First-principles data

At the r2SCAN with spin–orbit coupling + a Boltzmann size-effect model level, L12 NbRh3 (no grain boundaries, completely diffuse surface scattering, orientation average) (remark: not checked against measurements; its bulk resistivity comes from a calculation that missed its lab check) shows an electrical resistivity at T = 295 K for a square cross-section interconnect line with 5 nm width of 27.7 μΩ cm, an electrical resistivity at T = 295 K for a square cross-section interconnect line with 10 nm width of 18.3 μΩ cm, an electrical resistivity at T = 295 K for a square cross-section interconnect line with 20 nm width of 13.4 μΩ cm and an electrical resistivity at T = 295 K for a square cross-section interconnect line with 50 nm width of 10.4 μΩ cm.
At the r2SCAN + a Boltzmann size-effect model level, alpha-Mg (single-crystalline, (0001) top surface, I ∥ [11-20], specularity parameter p = 0 at all surfaces) (remark: not checked against measurements) shows an electrical resistivity at T = 295 K for a square cross-section interconnect line with 5 nm width of 20.5 μΩ cm, an electrical resistivity at T = 295 K for a square cross-section interconnect line with 10 nm width of 12.7 μΩ cm and an electrical resistivity at T = 295 K for a square cross-section interconnect line with 20 nm width of 8.64 μΩ cm.
At the r2SCAN + a Boltzmann size-effect model level, SrAg2Si2 [I4/mmm, No. 139] ((100)-oriented single crystal, current in the (100) plane at 90° to [010], completely diffuse boundary scattering at the surfaces) (remark: not checked against measurements; its bulk resistivity comes from a calculation that missed its lab check) shows an electrical resistivity at T = 295 K for a square cross-section interconnect line with 5 nm width of 30.6 μΩ cm, an electrical resistivity at T = 295 K for a square cross-section interconnect line with 10 nm width of 18.9 μΩ cm and an electrical resistivity at T = 295 K for a square cross-section interconnect line with 20 nm width of 13.0 μΩ cm.
According to r2SCAN + a Boltzmann size-effect model, Cu2ScAl [Fm-3m, No. 225] (single-crystalline, (110) top surface, I ∥ [1-10], specularity parameter p = 0 at all surfaces) (remark: not checked against measurements; its bulk resistivity comes from a calculation that missed its lab check) has an electrical resistivity at T = 295 K for a square cross-section interconnect line with 5 nm width of 42.3 μΩ cm, an electrical resistivity at T = 295 K for a square cross-section interconnect line with 10 nm width of 27.2 μΩ cm and an electrical resistivity at T = 295 K for a square cross-section interconnect line with 20 nm width of 19.8 μΩ cm.
At the r2SCAN + a Boltzmann size-effect model level, YNi4B [P6/mmm, No. 191] ((11-20)-oriented single crystal, current in the (11-20) plane at 90° to [0001], completely diffuse boundary scattering at the surfaces) (remark: not checked against measurements; its bulk resistivity comes from a calculation that missed its lab check) shows an electrical resistivity at T = 295 K for a square cross-section interconnect line with 5 nm width of 78.4 μΩ cm, an electrical resistivity at T = 295 K for a square cross-section interconnect line with 10 nm width of 52.9 μΩ cm and an electrical resistivity at T = 295 K for a square cross-section interconnect line with 20 nm width of 40.1 μΩ cm.
According to PBEsol + a Boltzmann size-effect model, hexagonal HfRuP ((11-20)-oriented single crystal, current in the (11-20) plane at 90° to [0001], completely diffuse boundary scattering at the surfaces) (remark: not checked against measurements; its bulk resistivity comes from a calculation that missed its lab check; the lattice has imaginary phonons at 295 K in one or more functionals; the mean free path is too short for Boltzmann transport to be reliable) has an electrical resistivity at T = 295 K for a square cross-section interconnect line with 5 nm width of 502 μΩ cm, an electrical resistivity at T = 295 K for a square cross-section interconnect line with 10 nm width of 461 μΩ cm and an electrical resistivity at T = 295 K for a square cross-section interconnect line with 20 nm width of 442 μΩ cm.
At the r2SCAN + a Boltzmann size-effect model level, TaPd2 [Immm, No. 71] ((101)-oriented single crystal, current in the (101) plane at 90° to [010], completely diffuse boundary scattering at the surfaces) (remark: not checked against measurements; its bulk resistivity comes from a calculation that missed its lab check) shows an electrical resistivity at T = 295 K for a square cross-section interconnect line with 5 nm width of 76.1 μΩ cm, an electrical resistivity at T = 295 K for a square cross-section interconnect line with 10 nm width of 52.5 μΩ cm and an electrical resistivity at T = 295 K for a square cross-section interconnect line with 20 nm width of 40.1 μΩ cm.